{"formula": "Al8Cu4Dy", "sg": "I4/mmm, no. 139", "xc": "r²SCAN", "imaginary dielectric function ε_2 (interband only) at 0.5 eV": 78, "imaginary dielectric function ε_2 (interband only) at 0.75 eV": 76, "imaginary dielectric function ε_2 (interband only) at 1 eV": 52, "imaginary dielectric function ε_2 (interband only) at 1.25 eV": 50, "imaginary dielectric function ε_2 (interband only) at 1.5 eV": 39, "imaginary dielectric function ε_2 (interband only) at 2 eV": 33}
{"formula": "C10H14B2Cl4N2O4Pt", "sg": "P-1, no. 2", "xc": "r2SCAN+rVV10", "number of electrons in occupied 2p states per N atom": 3.3, "centroid of the occupied N 2p PDOS (E_VBM = 0) [eV]": -7.31, "number of electrons in occupied 1s states per H atom": 0.6, "centroid of the occupied H 1s PDOS (E_VBM = 0) [eV]": -6.99, "number of electrons in occupied 5d states per Pt atom": 8.6, "centroid of the occupied Pt 5d PDOS (E_VBM = 0) [eV]": -1.50}
{"formula": "CdKNaO2", "sg": "C2/c, no. 15", "xc": "r²SCAN", "energy above the convex hull [meV per atom]": 1, "cohesion energy [eV/atom]": 3.06, "mass per unit volume [g/cm3]": 4.00}
{"formula": "BaF7FeMn", "sg": "P21/c, no. 14", "xc": "r2SCAN+U", "B/G": 2.77, "longitudinal wave speed c_L [km/s]": 4.34, "speed of sound (transverse waves) [km/s]": 2.15, "average speed of sound [km/s]": 2.41, "T_Debye [K]": 299, "theoretical minimum κ_L [W/(m K)]": 0.83}
{"formula": "Na4Ni7O24P6", "sg": "Cm, no. 8", "xc": "r2SCAN+U", "enthalpy of formation [eV/atom]": -2.1}
{"formula": "Sc5Mg2Ni2Cu", "sg": "P4/mbm", "xc": "r²SCAN", "magnitude of C_Q(Ni) [MHz]": 18.9, "maximum nickel nuclear quadrupole resonance (NQR) frequency [MHz]": 10.8, "Cu-site V_zz [×10²¹ V/m²]": 0.78, "asymmetry parameter of the electric field gradient at Cu": 0.00, "magnitude of C_Q(Cu) [MHz]": 4.14, "maximum copper nuclear quadrupole resonance (NQR) frequency [MHz]": 2.07}
{"formula": "Ge2Pt7Ti", "sg": "I4/mmm, no. 139", "xc": "r²SCAN", "imaginary dielectric function ε_2 (interband only) at 3 eV": 23, "imaginary dielectric function ε_2 (interband only) at 5 eV": 8.1}
{"formula": "C20H12Cd3N14S6", "sg": "P-1, no. 2", "xc": "r2SCAN+rVV10", "number of electrons in occupied 1s states per H atom": 0.7, "centroid of the occupied H 1s PDOS (E_VBM = 0) [eV]": -6.44, "number of electrons in occupied 3p states per S atom": 4.3, "centroid of the occupied S 3p PDOS (E_VBM = 0) [eV]": -1.92}
{"formula": "Ge4Pd2Y3", "sg": "C2/m, no. 12", "xc": "r²SCAN", "imaginary dielectric function ε_2 (interband only) at 3 eV": 11, "imaginary dielectric function ε_2 (interband only) at 5 eV": 9.2}
{"formula": "Pb3Y", "sg": "Pm-3m, no. 221", "xc": "r²SCAN", "N(E_F) with SOC [per eV per atom]": 0.77}
{"formula": "IrO6Ru2", "sg": "P321, no. 150", "xc": "r²SCAN", "number of electrons in occupied 4d states per Ru atom": 6.0, "occupied Ru 4d band centre relative to E_F [eV]": -3.56, "number of electrons in occupied 5d states per Ir atom": 6.7, "occupied Ir 5d band centre relative to E_F [eV]": -3.63, "number of electrons in occupied 2p states per O atom": 4.8, "occupied O 2p band centre relative to E_F [eV]": -5.18}
{"formula": "DyMn2Si2", "sg": "I4/mmm, no. 139", "xc": "r²SCAN", "shortest Mn–Si bond length [Å]": 2.38, "shortest Dy–Si bond length [Å]": 3.00}